We ran DFT (r2SCAN) on Pd2MnAl (P4/mmm) and found that its plasma frequency is 3.89 eV, its √⟨v_F²⟩ is 5.99 ×10⁵ m/s, its interconnect figure of merit ρλ is 20.7 ×10⁻¹⁶ Ω m², its lowest plasma frequency ω_p is 2.93 eV, its maximum plasma energy ħω_p is 4.29 eV and its resistivity–mean free path product along the best axis is 17.2 ×10⁻¹⁶ Ω m².
When Y2Cu2B2CN (P4mm) is calculated with DFT (r2SCAN), the imaginary dielectric function ε_2 (interband only) at 3 eV is 6.5 and the imaginary dielectric function ε_2 (interband only) at 5 eV is 5.1.